First-principles data

compound & space group & theory & hole mass (harmonic mean over directions) [m_e] & largest spin moment on one atom [μB] & largest orbital moment on one atom, in size [μB] \\
\hline
Ba2UAg2S5 & C2/m & optB88-vdW+U+SOC & 0.728 & 1.669 & 2.233 \\